Computed values

According to PBEsol, manganese replacing copper (MnCu) in YCuW2O8 in P2/c (1 in every 4 substituted) has a substitutional energy of -0.56 eV.

At the SevenNet-l3i5 (machine-learned potential) level, fluorine replacing oxygen (FO) in BaSr3Sb2O in I4mm (1 in every 5 substituted) shows a substitutional energy of -0.22 eV.

According to r²SCAN-L, Te substituting for Se (site 1 of 2) in Sc3SbSe2 in C2/c (1 in 12) has a substitutional energy of 0.96 eV.

According to MACE-MPA-0 (machine-learned potential), titanium replacing tin (TiSn) in CaBi2SnO6 in R3 (1 in every 4 substituted) has a substitutional energy of -4.28 eV.

At the r2SCAN level, indium replacing tin (InSn) (8-fold site) in Rh5Sn3 in Cmmm (1 in every 12 substituted) shows a substitutional energy of 0.23 eV.

At the PBEsol level, silicon replacing antimony (SiSb) in KBaSb in F-43m (1 in every 8 substituted) shows a substitutional energy of 2.74 eV.

At the r²SCAN+SOC level, Sn substituting for Ga in AgCu2GaS4 in I-42m (1 in 4) (remark: doubtful: it includes the strain energy of another functional's geometry) shows a substitutional energy of 0.52 eV.

At the LDA level, lithium replacing cobalt (LiCo) in B2 cobalt aluminide in Pm-3m (1 in every 16 substituted) (remark: doubtful: it includes the strain energy of another functional's geometry) shows a substitutional energy of 1.15 eV.